{"formula": "As on Si's site near the interface of SiO2 on Si3N4", "case": "1.1 Å into the amorphous SiO2 from interface 2, at a site bonded to 1 N + 3 O", "xc": "DFT-HSE06", "remark": "one site in one model", "net spin moment (charge state +1) [μB]": 0.00, "length of the As atom's shortest bond, to O (charge state +1) [Å]": 1.686, "intrinsic atomic orbital (IAO) charge of the As atom (charge state +1) [e]": 2.03}
{"formula": "single N atom on free-standing monolayer 1H-MoS2 with two S vacancies, one per face, as close together as possible", "case": "at the saddle point for passage through the sheet", "xc": "rev-vdW-DF2 on r2SCAN+rVV10 geometries", "remark": "bonds of the sheet break open", "net spin moment [μB]": 1}
{"formula": "germanium monovacancy near the interface of SiO2 with the (001) face of germanium", "case": "3.4 Å into the Ge from interface 1, Ge coordination 4", "xc": "DFT-HSE06", "remark": "one site in one model", "net spin moment (charge state 0) [μB]": 0.00, "shortest distance across the vacancy, Ge-Ge (charge state 0) [Å]": 3.31}
{"formula": "magnesium substituting for hafnium near the interface of amorphous HfO2 on amorphous InGaZn4O7", "case": "d = 0.7 Å from interface 1 into a-HfO2, local coordination 5 × O", "xc": "DFT-HSE06", "remark": "one site in one model", "net spin moment (charge state -2) [μB]": 0.00, "length of the Mg atom's shortest bond, to O (charge state -2) [Å]": 1.935, "intrinsic atomic orbital (IAO) charge of the Mg atom (charge state -2) [e]": 1.62}
{"formula": "an O vacancy with added S near the interface of monoclinic HfO2(001) on amorphous SiO2", "case": "0.7 Å into the monoclinic HfO2 from interface 1", "xc": "DFT-HSE06", "remark": "one site in one model", "net spin moment (charge state +1) [μB]": 1, "length of the S atom's shortest bond, to Hf (charge state +1) [Å]": 2.459, "intrinsic atomic orbital (IAO) charge of the S atom (charge state +1) [e]": -0.21, "largest Hirshfeld spin of one atom, on S (charge state +1) [μB]": 0.65}
{"formula": "near-interface Ga_Si in a-SiO2/a-InGaZnO4 (model 2)", "case": "d = 0.6 Å from interface 1 into a-SiO2, local coordination 4 × O", "xc": "DFT-HSE06", "remark": "one site in one model", "net spin moment (charge state -1) [μB]": 0.00, "length of the Ga atom's shortest bond, to O (charge state -1) [Å]": 1.826, "intrinsic atomic orbital (IAO) charge of the Ga atom (charge state -1) [e]": 1.11}
{"formula": "interstitial H near SiO2-covered polar faces of Al0.25Ga0.75N", "case": "3.6 Å into amorphous SiO2 from interface 2, N face (000-1) of Al0.25Ga0.75N against SiO2, bonded to 1 O at charge +1 and to 1 Ga at charge -1", "xc": "DFT-HSE06", "remark": "one site in one model", "net spin moment (charge state +1) [μB]": 0.00, "length of the H atom's shortest bond, to O (charge state +1) [Å]": 0.976, "intrinsic atomic orbital (IAO) charge of the H atom (charge state +1) [e]": 0.43}
{"formula": "gallium substituting for hafnium near the interface of amorphous HfO2 on amorphous In3GaZn2O8", "case": "d = 0.1 Å from interface 1 into a-In3GaZn2O8, local coordination 6 × O", "xc": "DFT-HSE06", "remark": "one site in one model", "net spin moment (charge state -1) [μB]": 0.00, "length of the Ga atom's shortest bond, to O (charge state -1) [Å]": 1.860, "intrinsic atomic orbital (IAO) charge of the Ga atom (charge state -1) [e]": 1.02}
{"formula": "H interstitial defect in the vicinity of the nitrided SiO2/4H-SiC{0001} polar-face interface", "case": "4.7 Å into the 4H-SiC from interface 2, the C face, (000-1), of 4H-SiC against nitrided SiO2, bonded to 1 C at charge +1, bonded to 4 Si at charge -1", "xc": "DFT-HSE06", "remark": "one site in one model", "net spin moment (charge state 0) [μB]": 1, "intrinsic atomic orbital (IAO) charge of the H atom (charge state 0) [e]": 0.01, "largest Hirshfeld spin of one atom, on H (charge state 0) [μB]": 0.27}
{"formula": "a Ga vacancy near the interface of HfO2 on GaN(0001)", "case": "0.9 Å into the GaN from interface 1, the Ga face, (0001), of GaN against HfO2, at a site bonded to 3 N + 1 O", "xc": "DFT-HSE06", "remark": "one site in one model; the defect moves or rebonds away from this site", "net spin moment (charge state +4) [μB]": 1, "shortest distance across the vacancy, N-N (charge state +4) [Å]": 1.09, "largest Hirshfeld spin of one atom, on N (charge state +4) [μB]": 0.76}
{"formula": "one F atom on free-standing graphene with a divacancy whose 4 rim atoms each carry one H", "case": "at the transition state for passing through", "xc": "rev-vdW-DF2 on r2SCAN+rVV10 geometries", "remark": "the highest hop lies on one face, not in the crossing", "net spin moment [μB]": 0.88}
{"formula": "V_O near the SiO2/Si(111) interface", "case": "d = 4.5 Å from interface 1 into a-SiO2, local coordination 2 × Si", "xc": "DFT-HSE06", "remark": "one site in one model", "net spin moment (charge state 0) [μB]": 0.00, "shortest distance across the vacancy, Si-Si (charge state 0) [Å]": 2.43}